Simulation summary

[r²SCAN+rVV10] hexagonal Nb2Cs3Br9(10-11) surface [P63/mmc], terminated by Br over Cs: moment within spheres of topmost atoms (Nb) = 0.54 μB
[r2SCAN] orthorhombic Zn11Gd3(011) surface [Immm], terminated by a half layer of Zn over Zn and Zn: surface energy = 1.23 J/m²
[r2SCAN] rhombohedral WBa3O6(21-34) surface [R-3], terminated by Ba over Ba2O6, from the bulk band edges: electron affinity = 0.90 eV
[r²SCAN+rVV10 with HSE06 band edges] triclinic PdY6Br10 [P-1], tellurium at the bromine position (TeBr), most favourable growth environment for this defect, position 2i, (x, y, z) = (0.45, 0.82, 0.09) (remark: further charges may be stable): formation energy with Fermi level in mid gap = 0.17 eV
[r²SCAN with HSE06 band edges] orthorhombic In2Ra2O5 [Ima2], nitrogen at the oxygen position (NO), Wyck. 4b, frac. coords. 0.25 0.65 0.34: emission width at 300 K (hole capture at charge -1) = 0.49 eV
[r²SCAN with HSE06 band edges] cubic ZnMg3O4 [P-43m], oxygen vacancy (VO), at the allowed chemical potentials that minimize its formation energy (remark: further charges may be stable): formation energy with Fermi level in mid gap = 2.06 eV
[r²SCAN+rVV10] monoclinic SbTeSe3(001) surface [P21/m], terminated by Te over Se and, on the other side, terminated by Se over Se and Sb: mean tensile surface stress averaged over directions = 0.5 N/m
[HSE06] trigonal GaPdLiF6(10-10) surface [P-31c], terminated by LiF2 (out of LiGaF4) over GaF2 (out of LiGaF4) and Pd2F4, from the bulk band edges: ionization potential = 9.21 eV
[r2SCAN] infinite-layer CuCaO2(001) surface, terminated by a half layer of Ca over CuO2 (remark: The ionisation energy lies outside the usual range, so it may be wrong): calculated gap at face = 0.00 eV
[r2SCAN] cubic ZnTi3C(110) surface [Pm-3m], terminated by 2 Ti over TiZnC and, on the other side, terminated by TiZnC over 2 Ti: mean surface energy = 2.79 J/m², mean tensile surface stress averaged over directions = 1.5 N/m
[r²SCAN+rVV10 with HSE06 band edges] tetragonal ZnCd3Te4 [I-42m], iron at the zinc position (FeZn), at the allowed chemical potentials that minimize its formation energy: formation energy with Fermi level at valence band top (charge +1) = -0.06 eV, formation energy with Fermi level at valence band top (charge 0) = 0.39 eV, formation energy with Fermi level at valence band top (charge -1) = 2.04 eV
[r2SCAN] orthorhombic In2PdSr(001) surface [Cmcm], terminated by In over SrPd: outer atoms move out from slab middle (In) = -0.07 Å
[r2SCAN] trigonal Be2MgN2(10-11) surface [P-3m1], terminated by Be over N, from the bulk band edges: ionization potential = 4.05 eV
[HSE06] tetragonal CrGaTeO6(101) surface [P42nm], terminated by O over Cr, from the bulk band edges: ionization potential = 7.30 eV
[r2SCAN] tetragonal Ni2LuSi2(001) surface [I4/mmm], terminated by a half layer of Lu over Si: tensile surface stress averaged over directions = 1.1 N/m
[r2SCAN] wurtzite GaN [P63mc], As on N's site next to C on Ga's site (remark: As_N–C_Ga can rearrange into a lower defect): metastable transition level above valence band (+3/+2) = -0.11 eV
[r²SCAN+rVV10 on a learned potential's paths] monoclinic GaZnAgSe3 [Cm], migration of the silver interstitial, ion charge: 1, path: the easiest that leads in all three directions: migration barrier in all three directions = 0.72 eV
[r2SCAN] ZrSiO4 [I41/amd], Sn migration by the interstitial mechanism, zircon-type, charge 0: migration barrier (along [0 0 1]) = 0.43 eV, upper bound on the migration barrier (in all three dimensions) = 1.86 eV
[r2SCAN] tetragonal RuMnSrAs2(101) surface [I-4m2], terminated by As over Ru and, on the other side, terminated by As over Mn: mean surface energy = 1.00 J/m², mean tensile surface stress averaged over directions = 0.4 N/m
[r2SCAN] wollastonite (CaSiO3) [P-1], (10-1) face, terminated by O (out of Ca2O) over 2 Ca (out of Ca2O) and O, from the bulk band edges: ionization potential = 6.01 eV
[DD-RSH-CAM] SrLa2S2F4 [I4/mmm], S vacancy (remark: further charges may be stable): transition level above valence band (+2/+1) = 2.70 eV, transition level below conduction band (+2/+1) = 0.84 eV
[r2SCAN] hexagonal V5Ge3(0001) surface [P63/mcm], terminated by a half layer of V over V3Ge3: surface energy = 1.67 J/m²
[r2SCAN] La3Ti2O7 [I4/mmm], (001) surface, ending in O over La: work function = 2.26 eV
[r²SCAN+rVV10 with HSE06 band edges] MgHgSe2 [P-4m2], Mg vacancy (remark: further charges may be stable): zero phonon line (electron capture at charge -1) = 0.70 eV, relaxation energy (electron capture at charge -1) = 0.51 eV, mean phonon energy (electron capture at charge -1) = 16 meV, lower bound on the Huang Rhys factor (electron capture at charge -1) = 31.1, classical barrier to nonradiative capture (electron capture at charge -1) = 0.02 eV
[r2SCAN] MgNb3O8 [Cm], (010) surface, ending in MgNb3O8 over MgNb3O8, from the bulk band edges: ionization potential = 3.72 eV
[r2SCAN] orthorhombic HfCa2S4(010) surface [Cmmm], terminated by HfS2 over S, from the bulk band edges: electron affinity = 4.64 eV
[r²SCAN+U] KNiCl3 [P63cm], (11-20) surface, ending in KCl over 2 Cl: tensile surface stress averaged over directions = 0.2 N/m
[HSE06] c-In2O3, carbon–hafnium complex (CO–HfIn) (remark: the host may rearrange around C_O–Hf_In(+5); C_O–Hf_In(+5) may not be converged): net spin moment (charge +5) = 0 μB
[r²SCAN+rVV10 with HSE06 band edges] monoclinic CdMg2Te3 [Cc], lithium at the cadmium position (LiCd) (remark: further charges may be stable): zero phonon line (electron capture at charge 0) = 2.15 eV, relaxation energy (electron capture at charge 0) = 0.40 eV, mean phonon energy (electron capture at charge 0) = 23 meV, lower bound on the Huang Rhys factor (electron capture at charge 0) = 17.7, classical barrier to nonradiative capture (electron capture at charge 0) = 1.92 eV, emission peak if radiative (electron capture at charge 0) = 1.75 eV
[r2SCAN] monoclinic Cu3POSe3(001) surface [Cm], terminated by a half layer of Cu over Se, from the bulk band edges: electron affinity = 4.01 eV
[r²SCAN+rVV10 with HSE06 band edges] trigonal Mo2WSe2S4 [P3m1], sulfur vacancy (VS), 1b site (1/3, 2/3, 0.42): transition level above valence band (0/-1) = 0.91 eV, transition level below conduction band (0/-1) = 0.24 eV
[HSE06] rhombohedral ScBi3S6(14-50) surface [R-3], terminated by 3 S over Bi2S, from the bulk band edges: electron affinity = 3.58 eV